First-principles data

Q: What does r²SCAN give for the (100) facet of Ta2NbGa2 (P4/mbm, no. 127) (3.4 Å film)?
A: The γ_surf is 2.7 J m-2.

Q: What does PBEsol give for V_Pd× (site 2 of 2) in TiPd3 (I4/mmm, no. 139) (32-atom cell, Pd-rich)?
A: The formation energy is 2.2 eV.

Q: What does r²SCAN give for TaNi3Al2 (P4/mmm, no. 123)?
A: The cell volume per atom is 12 Å³ per atom.

Task: estimate the r²SCAN result for V_Rb× (12-fold site) in Rb3Mn2Br7 (I4/mmm, no. 139) (24-atom cell) (remark: not the ground state).
Answer: average outward relaxation of the first-neighbor shell around the defect 0.006 Å and maximum displacement of a host atom from its unrelaxed position 0.106 Å

Task: estimate the r²SCAN result for Ta_Nb (site 1 of 2) in Nb3CN2 (R32, no. 155) (1 in 24).
Answer: ΔE_sub 0.0 eV

Q: What does LDA give for zinc-blende GeC (F-43m)?
A: The cell volume per atom is 12 Å³ per atom.

Task: estimate the PBEsol result for Li4Si2Se3S3 (P1).
Answer: average electronic part of the relative permittivity 4.962 and direction-averaged n(0) 2.228

Task: estimate the PBEsol result for Ti_V (15-fold site) in V5Si3 (P63/mcm, no. 193) (1 in 20).
Answer: ΔE_sub -0.8 eV

Q: What does PBEsol give for V4Cr5 (I4/mmm, no. 139)?
A: The C33 is 446.9 GPa, the C44 is 57.04 GPa, the VRH Poisson's ratio is 0.348, the longitudinal sound speed in the polycrystalline material is 6.973 km s⁻¹, the isotropic aggregate VS is 3.370 km s⁻¹ and the Debye temperature ΘD from the average sound velocity is 494.8 K.

Q: What does SCAN+rVV10 give for the (010) facet of NiAu2CuSn2 (Immm, no. 71) (8.3 Å film) (remark: doubtful: it includes the strain energy of another functional's geometry)?
A: The γ_surf is 1.1 J m-2.

Q: What does PET-MAD-S 1.6 (machine-learned potential) give for the (100) facet of ordered Ba0.5Ca0.5Te2 (P4/nbm, no. 125) (6.9 Å film)?
A: The γ_surf is 0.4 J m-2.

Q: What does PBEsol give for the (010) facet of Hf2ZrRhAu2Al3 (Amm2, no. 38) (5.8 Å film)?
A: The γ_surf is 2.1 J m-2.